DFT results

1. MgNb2Ir2 in P4/mbm, No. 127: r2SCAN colour CIELAB (L*) 78, colour CIELAB (a*) 0.00, colour CIELAB (b*) 1, colour CIELAB (C*) 1
2. RuPtGa2 in P4/mmm, 99Ru Mössbauer spectrum: r2SCAN isomer shift against Ru metal (Ru) -0.65 mm/s, quadrupole coupling (Ru) 0.13 mm/s, field gradient Vzz (Ru) 1.65 ×10²¹ V/m², field gradient's asymmetry (Ru) 0.00